Calculated properties

## D024 HfPt3, at the r2SCAN equilibrium geometry
PBEsol results
specific Sharvin conductance, (0001) plane: 0.130 ×10¹⁵ S/m²
specific Sharvin conductance, (10-10) plane: 0.0798 ×10¹⁵ S/m²
specific Sharvin conductance, (11-20) plane: 0.0801 ×10¹⁵ S/m²
specific Sharvin conductance, (10-11) plane: 0.0939 ×10¹⁵ S/m²